Q: What does r²SCAN+rVV10 give for the etch step (*O)3Si(OH) + HF(g) + HF(g) → (*O)3SiF + HF(g) + H2O(g) (HF replacing OH, with a second HF as the proton's relay) on amorphous SiO<sub>2</sub> with 1.4 × 10¹⁴ free OH groups/cm² (Si site, reactant r(Si-O) = 1.62, 1.63, 1.65, 1.66 Å, rupture of the 1.62 Å bond, A<sub>cell</sub> = 1.45 nm²) (remark: this method missed its lab check on barriers; a higher saddle may lie on the way; one patch of a glass that a learned potential made; one site of one small amorphous model; the surface is metastable, as it has a lower form)?
A: The reaction barrier measured from the adsorbed initial state is 1.05 eV, the E(TS) − E(separated reactants) is -0.42 eV, the E(TS) − E(adsorbed products) is 0.54 eV and the overall activation energy (maximum energy rise from any state to any later state, desorption included) is 1.07 eV.

Task: estimate the HSE06-D3(BJ)//r²SCAN+rVV10 with a ωB97M-V cluster correction result for the reaction H* + H* → H2(g) (recombinative desorption) at the two atoms of one dimer (Si-H and Si-H) on hydrogen-terminated Si(001)-2×1 surface (2.36 nm² surface cell) (remark: r2SCAN+rVV10 missed its lab check on barriers).
Answer: forward reaction barrier, E<sub>a</sub>,fwd 2.86 eV and reverse activation barrier measured from the adsorbed final state 0.64 eV